[MACE-MPA-0 (machine-learned potential)] LaScAl2O6 in I-42m, tetragonal: formation energy from the elements = -3.34 eV per atom
[r2SCAN] ordered Pd2Ge0.25Si0.75 in Pm, monoclinic (remark: doubtful: it includes the strain energy of another functional's geometry): formation energy from the elements = -0.64 eV per atom
[PBEsol] IrMnCoSi in F-43m: formation energy from the elements = -0.43 eV per atom
[PET-MAD-S 1.6 (machine-learned potential)] GeGaSbTe4, two-dimensional structure: formation energy from the elements = -0.13 eV per atom